Compound; Space group; Functional; Result
Pt2MnSc; Pmmm, no. 47; DFT-r2SCAN; "plasma energy 5.31 eV; Fermi velocity v_F (rms) 7.18 ×10⁵ m/s; bulk resistivity × electron mean free path 13.3 ×10⁻¹⁶ Ω m²; minimum plasma frequency 3.17 eV; plasma frequency along the direction where it is highest 6.18 eV; figure of merit ρλ along the optimal transport axis 9.98 ×10⁻¹⁶ Ω m²"
Y3La4CaS8; R-3m, no. 166; DFT-r2SCAN; "plasma energy 4.42 eV; Fermi velocity v_F (rms) 5.99 ×10⁵ m/s; bulk resistivity × electron mean free path 16.4 ×10⁻¹⁶ Ω m²; minimum plasma frequency 4.39 eV; plasma frequency along the direction where it is highest 4.46 eV; figure of merit ρλ along the optimal transport axis 16.1 ×10⁻¹⁶ Ω m²"
TbNi4Si; Cmmm; DFT-r2SCAN; "plasma energy 4.43 eV; Fermi velocity v_F (rms) 4.14 ×10⁵ m/s; bulk resistivity × electron mean free path 11.2 ×10⁻¹⁶ Ω m²; minimum plasma frequency 3.84 eV; plasma frequency along the direction where it is highest 5.06 eV; figure of merit ρλ along the optimal transport axis 9.57 ×10⁻¹⁶ Ω m²"
Sn6Pd5Mg4; R3m, no. 160; DFT-r2SCAN; "plasma energy 6.06 eV; Fermi velocity v_F (rms) 8.75 ×10⁵ m/s; bulk resistivity × electron mean free path 12.0 ×10⁻¹⁶ Ω m²; minimum plasma frequency 5.33 eV; plasma frequency along the direction where it is highest 6.39 eV; figure of merit ρλ along the optimal transport axis 10.8 ×10⁻¹⁶ Ω m²"
Ca5Ni2; C2/c; DFT-r2SCAN; "plasma energy 2.54 eV; Fermi velocity v_F (rms) 3.45 ×10⁵ m/s; bulk resistivity × electron mean free path 28.0 ×10⁻¹⁶ Ω m²; minimum plasma frequency 2.18 eV; plasma frequency along the direction where it is highest 2.84 eV; figure of merit ρλ along the optimal transport axis 23.7 ×10⁻¹⁶ Ω m²"
IrRhTa6; Pm-3, no. 200; DFT-r2SCAN; "plasma energy 3.82 eV; Fermi velocity v_F (rms) 5.45 ×10⁵ m/s; bulk resistivity × electron mean free path 18.6 ×10⁻¹⁶ Ω m²"
Pt8Mn2Ta; C2/m, no. 12; DFT-r2SCAN; "plasma energy 2.10 eV; Fermi velocity v_F (rms) 1.92 ×10⁵ m/s; bulk resistivity × electron mean free path 23.7 ×10⁻¹⁶ Ω m²; minimum plasma frequency 1.68 eV; plasma frequency along the direction where it is highest 2.32 eV; figure of merit ρλ along the optimal transport axis 19.0 ×10⁻¹⁶ Ω m²"
AlZn2Ca8; Immm, no. 71; DFT-r2SCAN; "plasma energy 2.87 eV; Fermi velocity v_F (rms) 3.83 ×10⁵ m/s; bulk resistivity × electron mean free path 24.4 ×10⁻¹⁶ Ω m²; minimum plasma frequency 1.72 eV; plasma frequency along the direction where it is highest 3.54 eV; figure of merit ρλ along the optimal transport axis 16.4 ×10⁻¹⁶ Ω m²"
La2Sb; I4/mmm, no. 139; r2SCAN+rVV10; "plasma energy 2.98 eV; Fermi velocity v_F (rms) 3.49 ×10⁵ m/s; bulk resistivity × electron mean free path 21.8 ×10⁻¹⁶ Ω m²; minimum plasma frequency 1.72 eV; plasma frequency along the direction where it is highest 3.44 eV; figure of merit ρλ along the optimal transport axis 16.9 ×10⁻¹⁶ Ω m²"
Pd2Mg3La; P6/mmm, no. 191; DFT-r2SCAN; "plasma energy 3.76 eV; Fermi velocity v_F (rms) 4.34 ×10⁵ m/s; bulk resistivity × electron mean free path 17.0 ×10⁻¹⁶ Ω m²; minimum plasma frequency 3.19 eV; plasma frequency along the direction where it is highest 4.69 eV; figure of merit ρλ along the optimal transport axis 11.6 ×10⁻¹⁶ Ω m²"
CuScAs2; P4/nmm, no. 129; DFT-r2SCAN; "plasma energy 5.28 eV; Fermi velocity v_F (rms) 9.53 ×10⁵ m/s; bulk resistivity × electron mean free path 19.4 ×10⁻¹⁶ Ω m²; minimum plasma frequency 1.62 eV; plasma frequency along the direction where it is highest 6.37 eV; figure of merit ρλ along the optimal transport axis 13.6 ×10⁻¹⁶ Ω m²"
Ir2Mg3Ca4; C2/m, no. 12; DFT-r2SCAN; "plasma energy 3.17 eV; Fermi velocity v_F (rms) 4.31 ×10⁵ m/s; bulk resistivity × electron mean free path 22.9 ×10⁻¹⁶ Ω m²; minimum plasma frequency 2.66 eV; plasma frequency along the direction where it is highest 3.49 eV; figure of merit ρλ along the optimal transport axis 18.9 ×10⁻¹⁶ Ω m²"